First-principles data

r2SCAN meta-GGA predicts that a neutral Cd vacancy in a sheet of VCdI4 (36-atom cell) has a computed widest gap near the Fermi level of 1.444 eV and a computed gap between filled and empty levels of 0.000 eV. r2SCAN+rVV10 gives Bi-site Pb (Pb_Bi) in monoclinic MnBiSe2I (C2/m) (sublattice concentration 1/6) (remark: not the ground state) a net spin moment of the cell of 29 μB and a largest spin moment on one atom of 4.543 μB. DFT (PBEsol) predicts that cubic PbTe2 (001) (Pa-3) (7.6-Å-thick slab) has an electron affinity of 3.6 eV. rev-vdW-DF2 predicts that neutral Ge on the Si site (Ge_Si) in tetragonal LaIrGe2Si (I4mm) (pure-element reservoirs, 25-atom supercell) (remark: doubtful: it includes the strain energy of another functional's geometry) has a formation energy of 0.2 eV. r2SCAN-L gives a freestanding sheet of hexagonal BiSeBr (bismuth selenobromide) (P63mc) (number of layers: 1) (remark: doubtful) an ionization potential of 6.6 eV. r2SCAN+rVV10 predicts that Ge substituting for Ga (site 1 of 2) in InGaAlP3 (Pm) (1 in 4) has a substitution energy of 1.7 eV. DFT (PBEsol) predicts that cubic Cs2NpBr6 (111) (Fm-3m) (6.3-Å-thick slab) has a largest spin moment on one atom of 2.965 μB. HSE06 hybrid DFT gives Fe3Co5 (P3m1) a computed band gap of 0.0 eV. evGW0@r2SCAN predicts that RbHS (P21/m) has a computed smallest direct gap of 5.881 eV. HSE06 hybrid DFT predicts that monoclinic Ag3Sn4 (001) (C2/m) (11.1-Å-thick slab) has a computed band gap of 0.0 eV. r2SCAN meta-GGA predicts that a neutral Sb vacancy in a sheet of GaAl3N3Sb (32-atom cell) has a height between the outermost atoms of 10.35 Å, a mean outward shift of the defect site's first shell of neighbours of 0.047 Å and a largest shift of a host atom of 0.327 Å. DFT (PBEsol) gives Cr-site W (W_Cr) in monoclinic Y2CrMoCSi2 (Cm) (sublattice concentration 1/4) a substitution energy of 0.1 eV. PET-MAD-S 1.6+D3(BJ) (machine-learned potential) predicts that tetragonal Cs2PtF4Cl2 (I4/mmm) has a formation energy of -2.1 eV per atom. r2SCAN meta-GGA gives Si-site Ge (Ge_Si) in orthorhombic Ag2CdSiS4 (Pmn21) (sublattice concentration 1/4) a lattice constant a of 7.682 Å, a lattice constant b of 7.058 Å, a lattice constant c of 6.619 Å, a mean distance from the doped site to its 4 nearest neighbours of 2.227 Å and a change in volume per atom of 0.841 %. HSE06 hybrid DFT predicts that a neutral Ag vacancy (site 6 of 8) in Ag8CuIn3 (P3m1) (48-atom cell) (remark: doubtful: the cells may differ in a second way, such as a distortion that only some of them made, so their differences needn't come from the stated change) has a density of states within about 0.4 eV of the Fermi level of 0.256 states/eV per atom. mBEEF gives a (10-10) film of Sc3NiAl3Si2 (about 11 Å thick (on the ordered crystal's own axes), with Mg for the outermost Sc) a density of states within about 0.2 eV of the Fermi level of 0.409 states/eV per atom.